DFT results

GeO<sub>2</sub>Pd (Imma)
functional: r²SCAN
DOS within ~0.4 eV of E<sub>F</sub>: 0.104 states/eV per atom